chalcopyrite MgSiN2 was studied in diffusion Monte Carlo on cohesion (with LDA's fixed nodes), where its diffusion Monte Carlo cohesive energy equals 5.30 eV/atom. rocksalt SrSe (Fm-3m) was studied in diffusion Monte Carlo on cohesion (with LDA's fixed nodes), where its diffusion Monte Carlo cohesive energy equals 4.53 eV/atom. As measured, it has a cohesive energy of 191 kcal/mol, or 4.14 eV per atom (298 K). Within diffusion Monte Carlo on cohesion (with LDA's fixed nodes), B6 O1 (R-3m) is found to have a diffusion Monte Carlo cohesive energy of 6.31 eV/atom. the yttrium scandium oxide YScO3 (R3c) was studied in diffusion Monte Carlo on cohesion (with LDA's fixed nodes), where its diffusion Monte Carlo cohesive energy equals 7.11 eV/atom. o-P2O5 was studied in diffusion Monte Carlo on cohesion (with LDA's fixed nodes), where its diffusion Monte Carlo cohesive energy equals 5.11 eV/atom. When P4O10 (phase not stated) is measured, the cohesive energy is 6734.3 kJ/mol (enthalpy of atomisation at 298 K). Within diffusion Monte Carlo on cohesion (with LDA's fixed nodes), ZrSiTe4 (Cmc21) is found to have a diffusion Monte Carlo cohesive energy of 3.97 eV/atom. the beryllium sulfide BeS (P6_3mc) was studied in diffusion Monte Carlo on cohesion (with LDA's fixed nodes), where its diffusion Monte Carlo cohesive energy equals 4.40 eV/atom. When BeS (F-43m) is measured, the cohesive energy is 200 kcal/mol (four-coordinate structure). Within diffusion Monte Carlo on cohesion (with LDA's fixed nodes), the magnesium oxide MgO is found to have a diffusion Monte Carlo cohesive energy of 5.13 eV/atom. As measured, it has a cohesive energy of 242 kcal/mol (heat of vaporization). LiI (Fm-3m) was studied in diffusion Monte Carlo on cohesion (with LDA's fixed nodes), where its diffusion Monte Carlo cohesive energy equals 2.89 eV/atom. Measurements on it find a cohesive energy of 130 kcal/mol (heat of vaporization). Sc2Zr4O8Se2S (P3m1) was studied in diffusion Monte Carlo on cohesion (with LDA's fixed nodes), where its diffusion Monte Carlo cohesive energy equals 6.90 eV/atom. As1 B2 (Fddd) was studied in diffusion Monte Carlo on cohesion (with LDA's fixed nodes), where its diffusion Monte Carlo cohesive energy equals 5.14 eV/atom. AlSiCN (P3m1) was studied in diffusion Monte Carlo on cohesion (with LDA's fixed nodes), where its diffusion Monte Carlo cohesive energy equals 6.10 eV/atom.